Crystal & Space group & Functional & Remark & Result & expt. \\
\hline
HfMo3O6 & No. 10 & r2SCAN & the magnetic order is undecided & largest atomic moment 0.26 μB; magnetisation 0.02 T; size of the spin polarisation at Fermi level 46 %; lead of parallel spins over the best other order -1 meV per magnetic atom & - \\
LiTi2O4 & Imma & r2SCAN+U & - & largest atomic moment 0.56 μB; magnetisation 0.00 T; lead of parallel spins over the best other order -9 meV per magnetic atom & - \\
KMn3Fe2O8(OH)3 & No. 176 & r2SCAN+U & - & largest atomic moment 3.98 μB; magnetisation 0.00 T; lead of parallel spins over the best other order -38.5 meV per magnetic atom & - \\
ThTcCo3 & No. 187 & r2SCAN & - & largest atomic moment 1.65 μB; magnetisation 0.00 T; size of the spin polarisation at Fermi level 0.00 %; lead of parallel spins over the best other order -70 meV per magnetic atom & - \\
WSeF2 & No. 56 & r2SCAN+U+rVV10 & - & largest atomic moment 1.39 μB; magnetisation 0.00 T & - \\
inverse trirutile Cr2WO6 & P42/mnm & r2SCAN+U & - & largest atomic moment 2.40 μB; magnetisation 0.00 T; lead of parallel spins over the best other order -10 meV per magnetic atom & ordered moment = 2.14 μB (for Cr, 4.2 K) \\
Cr3MnAl2 & No. 99 & r2SCAN & - & largest atomic moment 3.32 μB; magnetisation 0.09 T; size of the spin polarisation at Fermi level 5 % & - \\
Cr2RuS5 & C2/c & r2SCAN+rVV10 & the magnetic order is undecided & largest atomic moment 2.66 μB; magnetisation 0.11 T; lead of parallel spins over the best other order -4 meV per magnetic atom & - \\